When a Cl(S) center in Pt₂AgS₄ (space group I4₁/amd) (site fraction 1/16) is calculated with PBEsol, the electronic density of states near the Fermi level (within about 0.4 eV) is 0.323 states/eV per atom.

We ran HSE06 on the (010) surface plane of Pd₂Au₃Sn₂ (space group C2/m) (7.0 Å slab) and found that its work function Φ is 4.34 eV.